Simulation summary

Task: estimate the PET-OMat-S (machine-learned potential) result for CaSr$_8$ in I4/mmm.
Answer: V/N 53.3 Å^3/atom

Task: estimate the SevenNet-l3i5 (machine-learned potential) result for Co substituting for Ti (15-fold site) in Ti5Si3 in P63/mcm (1 in 20).
Answer: substitutional energy 1.28 eV

Task: estimate the r²SCAN+SOC result for the Mo$_4$V (0001) surface in R$\bar{3}$m (17.9 Å film).
Answer: near-Fermi-level density of states (DOS, window half-width ≈ 0.2 eV) 0.695 states/eV per atom

Task: estimate the r²SCAN+D3(BJ)-ATM result for IrLaOSb in P4/nmm.
Answer: V/N 19.8 Å^3/atom

Task: estimate the HISS+SOC result for neutral antisite Se on the S sublattice (Se$_{\mathrm{S}}$) (site 1 of 3) in Pb$_6$S$_5$Se in Pmmm (24-atom cell).
Answer: calculated largest spacing between adjacent energy levels near the Fermi level 0.342 eV and calculated HOMO-LUMO energy gap ΔE$_{HL}$ 0.342 eV

Q: What does DFT (PBEsol) give for the AuSn (110) surface in P4/mmm (19.5 Å film)?
A: The near-Fermi-level density of states (DOS, window half-width ≈ 0.2 eV) is 0.413 states/eV per atom.

Task: estimate the DFT (PBEsol) result for the As$_2$BaMnO$_8$ (100) surface in C2/m (8.1 Å film) (remark: not the ground state).
Answer: ionization potential (IP) 6.44 eV

Task: estimate the HSE06 hybrid DFT result for a Ga atom occupying a Ge lattice site (Ga$_{\mathrm{Ge}}$) in As$_3$Ge$_3$La$_{10}$ in P$\bar{6}$2m (1 in 6) (remark: doubtful: it includes the strain energy of another functional's geometry).
Answer: substitutional energy 0.84 eV

Task: estimate the r²SCAN+rVV10 result for keithconnite (Pd$_{20}$Te$_7$).
Answer: near-Fermi-level density of states (DOS, window half-width ≈ 0.4 eV) 0.433 states/eV per atom

Q: What does r²SCAN+D3(BJ) give for a 2D slab of SSeZr in Pmn2$_1$ (5 layers) (remark: doubtful)?
A: The ionization potential (IP) is 6.09 eV.

Q: What does r2SCAN meta-GGA give for Br substituting for O (next to 6 Ba) in Ba3SiO5 in I4/mcm (1 in 20) (remark: doubtful: the moment doesn't fit the electron count, so bands are partly filled on this k-mesh)?
A: The total spin moment per cell is 0.795 μ_B and the highest spin magnetic moment among all atomic sites is 0.031 μ_B.

Q: What does r2SCAN meta-GGA give for an Ag atom occupying a Mg lattice site (Ag$_{\mathrm{Mg}}$) in GaMgO$_4$Sc in R3m (1 in 4)?
A: The total spin moment per cell is 0.999 μ_B and the highest spin magnetic moment among all atomic sites is 0.430 μ_B.